| crystal | space group | theory | formation energy from the elements [eV atom⁻¹] |
|---|---|---|---|
| NbCoLaCaO$_6$ | P2$_1$ | DFT-r2SCAN | -2.94 |